hybrid DFT (HSE06) predicts that Ge2 Sb1 Sc1 Te5 (#156) (-3% biaxial strain in the (0001) plane, other dimensions held) (remark: doubtful: the step to a band edge, which was taken from another method's bands, may not hold here) has a theoretical minimum direct energy gap of 0.482 eV.

Experiment gives NbBr5 (phase not stated) a band gap of 2.0 eV. PBE+rVV10L gives NbBr5 (I4/m) a theoretical band gap of 1.05 eV.

LAK predicts that Co3 Cu2 Ni3 (#99) has a theoretical band gap of 0.00 eV.

DFT (r2SCAN) gives Hf1 Si2 Ta1 (#166) an electronic DOS in a window of about ±0.2 eV centered on the Fermi energy of 0.508 states/eV per atom and a mean Fermi speed of 4.868 10⁵ m/s.

hybrid DFT (HSE06) predicts that a sheet of HfTe3 (remark: doubtful: the k-mesh, or the interpolation on it, may be too coarse) has a WF of 5.28 eV.

DFT (r2SCAN) predicts that Fe1 Ga1 Mg4 O7 (#194) has a net magnetization of 0.39 μB/atom.

DFT (PBEsol) predicts that Fe2 Ni1 Pt1 (#65) (+3% biaxial strain in the (010) plane, other dimensions held) has a net magnetization of 1.64 μB/atom.

PET-OMat-S (machine-learned potential) predicts that InB2AlN4 (P-4m2) has a frequency of the lowest Γ-point optical mode (negative values denote imaginary frequencies) of 132.0 cm-1.